tetragonal tungsten silicide, interstitial H atom (H_{i})
functional: r²SCAN
single-atom hydrogen binding energy in the host: -1.52 eV
ΔV_rel(H_i): 3.0 Å^3

ScMn6Sn6 (No. 191)
functional: r²SCAN
modulus of elasticity in shear: 50 GPa
modulus of elasticity: 119 GPa